| Compound | Space group | System | Functional | Remark | ¹⁷O principal hyperfine coupling constant (smallest in magnitude) [MHz] | Oxygen-17 hyperfine interaction tensor eigenvalue with the middle absolute value [MHz] | Principal component of A(¹⁷O) with the largest absolute value [MHz] | Core contribution to the ¹⁷O Fermi contact term [MHz] |
|---|---|---|---|---|---|---|---|---|
| hexagonal La2O3 | P-3m1 | Hf on La's site next to N on O's site, charge +1, spin 1/2, on the O site with 6 La at a mean 2.73 Å, about C1 symmetry, nucleus: O with 4 La at 2.36 to 2.48 Å, 4.88 Å from the atom with the most spin | HSE06 | this charge is never the stable one | -2.69 | -2.72 | -8.78 | 1.64 |
| α-quartz silicon(IV) oxide | P3221 | Ga dopant on a Si site complexed with a Ga dopant on a Si site (GaSi–GaSi), charge -1, spin 1/2, about C1 symmetry, nucleus: O with 1 Si at 1.58 Å and 1 Ga at 1.78 Å, 2.91 Å from the atom with the most spin | HSE06 | - | 3.45 | 3.49 | -9.89 | 3.49 |
| bixbyite indium sesquioxide | Ia-3 | Si dopant on an In site complexed with a Mg dopant on an In site (SiIn–MgIn), charge +1, spin 1/2, on the In site with 6 O at a mean 2.18 Å and the In site with 6 O at a mean 2.19 Å, about C1 symmetry, nucleus: O with 4 In at 2.13 to 2.23 Å, 2.67 Å from the atom with the most spin | HSE06 | a lower, rearranged state exists | 2.25 | 2.73 | -19.4 | 5.87 |
| monoclinic HfO2 | P21/c | Nb on Hf's site next to S on O's site, charge -1, spin 1, on the O site with 3 Hf at a mean 2.08 Å, about C1 symmetry, nucleus: O with 2 Hf at 2.02 to 2.05 Å and 1 Nb at 2.16 Å, 2.16 Å from the atom with the most spin | HSE06 | - | -0.99 | 2.26 | 4.72 | 0.85 |
| β-Ga2O3 | C2/m | Ca on Ga's site next to Fe on Ga's site, charge -1, spin 5/2, on the Ga site with 6 O at a mean 2.00 Å and the Ga site with 6 O at a mean 2.00 Å, about C1 symmetry, nucleus: O with 1 Ga at 1.80 Å, 1 Fe at 1.88 Å and 1 Ca at 2.21 Å, 1.88 Å from the atom with the most spin | HSE06 | - | -12.1 | -15.0 | -19.4 | 5.02 |
| corundum (aluminium oxide) | - | Ir dopant on an Al site (IrAl), charge +2, spin 1, about C1 symmetry, nucleus: O with 3 Al at 1.88 to 2.04 Å and 1 Ir at 1.93 Å, 1.93 Å from the atom with the most spin | HSE06 | - | 4.46 | 5.54 | -28.5 | 8.46 |
| m-zirconium oxide | - | Ta dopant on a Zr site complexed with an Al dopant on a Zr site (TaZr–AlZr), charge +1, spin 1/2, about C1 symmetry, nucleus: O with 1 Al at 2.07 Å and 2 Zr at 2.31 to 2.36 Å, with the most spin | HSE06 | a lower, rearranged state exists | 78.9 | 79.8 | -308 | 111 |
| MgO | Fm-3m | Li on Mg's site next to Na on Mg's site, charge -1, spin 1/2, about Cs symmetry, nucleus: O with 4 Mg at 2.03 to 2.16 Å and 1 Na at 2.26 Å, with the most spin | HSE06 | HSE06, which gave the structure, may spread the hole too far | 72.0 | 72.4 | -252 | 90.8 |
| wurtzite zinc monoxide | - | missing Zn atom complexed with an Ag dopant on a Zn site (VZn–AgZn), charge 0, spin 1/2, about Cs symmetry, nucleus: O with 4 Zn at 1.97 to 1.98 Å, 2.98 Å from the atom with the most spin, mean of 2 alike | HSE06 | - | 1.35 | 1.44 | -14.8 | 4.42 |
| rutile (titanium(IV) oxide) | - | Y dopant on a Ti site (YTi), charge 0, spin 1/2, about C1 symmetry, nucleus: O with 3 Ti at 1.95 to 1.99 Å, 2.73 Å from the atom with the most spin | HSE06 | - | -1.76 | -2.03 | -16.3 | 3.92 |
| ordered Hf0.5Zr0.5O2 | Pc | C dopant on an O site complexed with an Al dopant on a Hf site (CO–AlHf), polar orthorhombic phase, Hf and Zr in alternate (001) planes, charge 0, spin 1/2, on the O site with 2 Hf and 1 Zr at a mean 2.11 Å, about C1 symmetry, nucleus: O with 1 C at 1.47 Å, 1 Hf at 2.11 Å and 2 Zr at 2.25 to 2.78 Å, 1.47 Å from the atom with the most spin | HSE06 | - | 4.10 | 6.25 | -27.3 | 7.59 |
| HfSiO4 | I41/amd | Al on Si's site next to Si on Hf's site, charge 0, spin 1/2, about C1 symmetry, nucleus: O with 1 Si at 1.78 Å and 1 Al at 1.87 Å, with the most spin | HSE06 | a lower, rearranged state exists | -0.96 | -1.76 | -255 | 71.3 |
| cubic yttrium(III) oxide | - | missing Y atom complexed with a Hf dopant on an Y site (VY–HfY), charge -1, spin 1/2, on the Y site with 6 O at a mean 2.28 Å and the Y site with 6 O at a mean 2.28 Å, about C1 symmetry, nucleus: O with 3 Y at 2.28 to 2.40 Å, with the most spin | HSE06 | this charge is never the stable one | 85.2 | 86.3 | -293 | 107 |